Simulation summary

GaIn5P6 (P3m1, trigonal), +1% biaxial strain in the (0001) plane
functional: PET-OMat-S (machine-learned potential)
elastic strain energy: 2.055 meV atom⁻¹
average of the two in-plane principal stresses (tension taken as positive): 1.282 GPa

KOTl (C2/m, monoclinic), -2.4% uniaxial strain along [010]
functional: TASK
m_h* (harmonic average over directions): 1.705 m0

F4Li2Mg (Cmmm, orthorhombic)
functional: PET-MAD-S 1.6+D3(BJ) (machine-learned potential)
lowest zone-centre optic mode frequency (negative when imaginary): 72.73 cm-1

Au2SrZn2 (P4/nmm, tetragonal)
functional: r2SCAN+SOC
formation energy from the elements: -0.56 eV atom⁻¹

CaNb2O6 (P4/mmm, tetragonal)
functional: r2SCAN
remark: doubtful
m_h* (harmonic average over directions): 1.490 m0

MgNi12Si3 (P4/mmm, tetragonal)
functional: SevenNet-0 (machine-learned potential)
G_VRH: 59.74 GPa
VRH-averaged elastic modulus E: 161.2 GPa
stiffness matrix element C11: 236.6 GPa
stiffness matrix element C12: 156.2 GPa
stiffness matrix element C13: 148.7 GPa
stiffness matrix element C33: 221.8 GPa

Ge6NbV2 (C222, orthorhombic)
functional: PBEsol
average volume per atom: 14.9 Å3/atom

BaHO2V (P4/mmm, tetragonal)
functional: MACE-MPA-0 (machine-learned potential)
average volume per atom: 13.2 Å3/atom

C4MoSiTi2 (P3m1, trigonal), -3% biaxial strain in the (0001) plane, other dimensions held
functional: r2SCAN
average nearest-neighbour interatomic distance: 1.933 Å
shortest Mo–neighbor distance in the first coordination shell: 1.937 Å
longest Mo bond length in the first coordination shell: 2.057 Å

Al3AsN2 (I-4m2, tetragonal), +0.75% biaxial strain in the (001) plane
functional: r2SCAN
remark: without LO-TO splitting
maximum zone-center phonon frequency (no LO-TO splitting): 637 cm-1

CdCsLaS3 (Cmcm, orthorhombic)
functional: r2SCAN
formation energy from the elements: -1.73 eV atom⁻¹

In3Ni4Y2 (P-3m1, trigonal)
functional: r2SCAN
remark: doubtful: it includes the strain energy of another functional's geometry
formation energy from the elements: -0.34 eV atom⁻¹

CoN (Fm-3m)
functional: HSE12s
total magnetic moment per atom: 0.00 μB/atom

Pd8SbP2 (C2/m)
functional: LDA
remark: doubtful: it includes the strain energy of another functional's geometry
formation energy from the elements: -0.49 eV atom⁻¹

BiNiO4 (I41md, tetragonal)
functional: r2SCAN
formation energy from the elements: -0.92 eV atom⁻¹

Ge6SSe2Te3 (C2/m)
functional: r2SCAN
average volume per atom: 23.9 Å3/atom

Ta3NbC4 (Fmm2), on the lattice of NbW3C4
functional: r2SCAN
DOS near E_F (about ±0.2 eV): 0.705 states/eV per atom

PbSrTe4Zn2 (P2/m, monoclinic)
functional: PBEsol
mean distance d_avg of the 6 nearest atoms from the Zn site: 2.888 Å

BrCl3GaNa (Cm, monoclinic), -3.6% uniaxial strain along [010]
functional: GW (G₀W₀@HSE06)
calculated minimum vertical band gap: 7.192 eV

Ti5Se6 (R-3m)
functional: r2SCAN+rVV10
formation energy from the elements: -1.11 eV atom⁻¹

CN3Ti2Zr2 (R3m, rhombohedral), +2.4% uniaxial strain along [0001], other dimensions held
functional: v2-sregTM
DOS near E_F (about ±0.2 eV): 0.358 states/eV per atom

FeAg8 (I4/mmm)
functional: BEEF-vdW
average volume per atom: 18.0 Å3/atom

PtNi3S6 (R-3), R-3 order with 12% unlike pairs
functional: r2SCAN
calculated band-gap energy: 0.00 eV

C20H12N4NiS8 (P-1, triclinic), at 4 GPa
functional: MS-PBEl
total magnetic moment per atom: 0.02 μB/atom